DFT results

HSE06 run on TiRh3 (#221) (remark: without LO-TO splitting) finished: highest zone-center phonon frequency = 234 cm-1
SOGGA11 run on LiAg2SbS4 (#82) (remark: without LO-TO splitting) finished: highest zone-center phonon frequency = 336 cm-1
HISS run on NaMoGa2F6 (#225) (remark: without LO-TO splitting) finished: highest zone-center phonon frequency = 563 cm-1
r²SCAN run on ordered Ga0.2Al0.8N (#82), at 2.5 GPa (remark: without LO-TO splitting) finished: highest zone-center phonon frequency = 752 cm-1
HSE06 run on NbV3C4 (#221) (remark: without LO-TO splitting) finished: highest zone-center phonon frequency = 764 cm-1
PBEsol run on GaAl3Sb4 (P-4m2) (remark: without LO-TO splitting) finished: highest zone-center phonon frequency = 334 cm-1
PBEsol run on Ag2Cu2TiTe4 (#121), +0.75% biaxial strain in the (001) plane (remark: without LO-TO splitting) finished: highest zone-center phonon frequency = 272 cm-1
PBEsol run on Cs2Na3LiF6 (#5) (remark: without LO-TO splitting) finished: highest zone-center phonon frequency = 386 cm-1
LDA+U run on Mo2CrS2Se4 (#156) (remark: not the ground state; doubtful; without LO-TO splitting) finished: highest zone-center phonon frequency = 472 cm-1
HSE03 run on FePt2Ni (P4/mmm), +0.5% biaxial strain in the (001) plane (remark: without LO-TO splitting) finished: highest zone-center phonon frequency = 231 cm-1
r²SCAN run on RbK2H2F (I4/mmm), +0.75% biaxial strain in the (001) plane (remark: without LO-TO splitting) finished: highest zone-center phonon frequency = 765 cm-1
r²SCAN run on HfCuSi2 (P4/nmm), +2.4% biaxial strain in the (001) plane (remark: without LO-TO splitting) finished: highest zone-center phonon frequency = 345 cm-1